[DFT-r2SCAN] hexagonal Ti5Si3, lutetium atom occupying a titanium lattice site (Lu_Ti) (8-fold site), 1 in 20: near-Fermi-level density of states (DOS, window half-width ≈ 0.4 eV) = 0.654 states/eV per atom
[DFT-r2SCAN] LaNi3GaB in P-31m, neutral B-on-Ni antisite, 36-atom cell: near-Fermi-level density of states (DOS, window half-width ≈ 0.4 eV) = 0.597 states/eV per atom
[AM05] Ti3CrCuTe8 in R3m: near-Fermi-level density of states (DOS, window half-width ≈ 0.4 eV) = 0.528 states/eV per atom, electron spin polarization in an energy window around E_F = 10.10 %, largest local spin magnetic moment μ_spin = 3.012 μ_B
[DFT-HSE06] Pd5Se4 in P21/c, sulfur atom occupying a selenium lattice site (S_Se) (site 1 of 2), 1 in 16: near-Fermi-level density of states (DOS, window half-width ≈ 0.4 eV) = 0.344 states/eV per atom